GW (G0W0 from HSE06) run on YNbO4 (space group P-4m2) finished: calculated VBM–CBM gap = 3.27 eV; vs measured: YNbO4 (C2/c): optical gap 4.3 eV (luminescence excitation spectrum)
TPSS run on PbSi4 (space group Imm2, no. 44) (remark: doubtful: it includes the strain energy of another functional's geometry) finished: formation energy per atom = 0.27 eV per atom